formula & case & functional & remark & result \\
\hline
isolated neutral Br–Te atom pair & lowest electronic state found, spin-unrestricted & scalar-relativistic r²SCAN & - & difference between the numbers of majority- and minority-spin electrons at 0.7 Å 3; difference between the numbers of majority- and minority-spin electrons at 0.8 Å 1; difference between the numbers of majority- and minority-spin electrons at 0.9 Å 1; difference between the numbers of majority- and minority-spin electrons at 1 Å 1; difference between the numbers of majority- and minority-spin electrons at 1.1 Å 1; difference between the numbers of majority- and minority-spin electrons at 1.2 Å 1 \\
an isolated pair of neutral Cu and Hg atoms & lowest electronic state found, spin-unrestricted & scalar-relativistic r²SCAN & - & difference between the numbers of majority- and minority-spin electrons at 1.4 Å 1; difference between the numbers of majority- and minority-spin electrons at 1.5 Å 1; difference between the numbers of majority- and minority-spin electrons at 1.6 Å 1; difference between the numbers of majority- and minority-spin electrons at 1.8 Å 1; difference between the numbers of majority- and minority-spin electrons at 2 Å 1; difference between the numbers of majority- and minority-spin electrons at 2.2 Å 1 \\
an isolated pair of neutral Co and Bi atoms & lowest electronic state found, spin-unrestricted & scalar-relativistic PBE0 & unlike r2SCAN's & difference between the numbers of majority- and minority-spin electrons at 1 Å 0.00; difference between the numbers of majority- and minority-spin electrons at 1.4 Å 4; difference between the numbers of majority- and minority-spin electrons at 1.6 Å 2 \\
an isolated pair of neutral Li and Cs atoms & lowest electronic state found, spin-unrestricted & scalar-relativistic CCSD(T) & less sure, as one determinant describes the pair poorly; unlike r2SCAN's & difference between the numbers of majority- and minority-spin electrons at 2 Å 0.00 \\
isolated neutral K–W atom pair & lowest electronic state found, spin-unrestricted & scalar-relativistic Hartree-Fock & unlike r2SCAN's & difference between the numbers of majority- and minority-spin electrons at 1 Å 3; difference between the numbers of majority- and minority-spin electrons at 1.1 Å 3; difference between the numbers of majority- and minority-spin electrons at 1.4 Å 5; difference between the numbers of majority- and minority-spin electrons at 1.5 Å 5; difference between the numbers of majority- and minority-spin electrons at 1.6 Å 5 \\
isolated neutral K–Cu atom pair & lowest electronic state found, spin-unrestricted & scalar-relativistic ωB97M-V & unlike r2SCAN's & difference between the numbers of majority- and minority-spin electrons at 0.6 Å 0.00 \\
isolated neutral Li–Cu atom pair & lowest electronic state found, spin-unrestricted & scalar-relativistic Hartree-Fock & unlike r2SCAN's & difference between the numbers of majority- and minority-spin electrons at 0.6 Å 2; difference between the numbers of majority- and minority-spin electrons at 0.7 Å 2; difference between the numbers of majority- and minority-spin electrons at 0.8 Å 2 \\
an isolated pair of neutral He and Xe atoms & lowest electronic state found, spin-unrestricted & scalar-relativistic r²SCAN & - & difference between the numbers of majority- and minority-spin electrons at 0.7 Å 0.00; difference between the numbers of majority- and minority-spin electrons at 0.8 Å 0.00; difference between the numbers of majority- and minority-spin electrons at 0.9 Å 0.00; difference between the numbers of majority- and minority-spin electrons at 1 Å 0.00; difference between the numbers of majority- and minority-spin electrons at 1.1 Å 0.00; difference between the numbers of majority- and minority-spin electrons at 1.2 Å 0.00 \\